Calculated properties

LDA gives Ba3Sr3O2S4 (space group Cm, #8) (remark: doubtful: it includes the strain energy of another functional's geometry) an energy of mixing from Ba3OS2 and Sr3OS2 in the P-3m1 structure of 19.22 meV/atom.